NbHfC2 (R-3m, #166) | r²SCAN | cell volume per atom: 11.8 A^3/atom
AlTiN2 (R-3m) | r²SCAN | cell volume per atom: 8.9 A^3/atom